Task: estimate the PBEsol result for the band of the Si-O stretch of OH bonded to Si (the lower in wavenumber of 2 such; 2 modes per cell) at the reacting site after the step O-H* + Si(nPr)(OMe)3 → O-Si(OMe)3* + C3H8 on amorphous SiO2 with a surface OH density of 4.1 nm⁻² (A_cell = 1.5 nm²) (remark: such values missed their lab check in r2SCAN+rVV10; one small patch, and a learned potential made the glass; the product may have lower forms).
Answer: harmonic freq. (intensity-weighted avg.) 929 1/cm

Task: estimate the r2SCAN on HSE06 geometries result for Ti replacing Hf adjacent to Zr replacing Hf in monoclinic HfO2 (charge -1, spin 1/2, about C1 symmetry, nucleus: O with 2 Hf at 2.00 to 2.09 Å and 1 Ti at 2.05 Å, 2.05 Å from the atom with the most spin).
Answer: electric quadrupole interaction constant eQV_zz/h of O-17 0.82 MHz and atomic spin population (Voronoi partitioning) 0.018 electrons